Simulation summary

crystal  space group  theory  result
GeB2O5  C2221, #20  r²SCAN  net magnetic moment μ 0.00 Bohr magnetons per atom
Sc2TcAu  Fm-3m  DFT-LDA  atomic volume 16.7 Å3/atom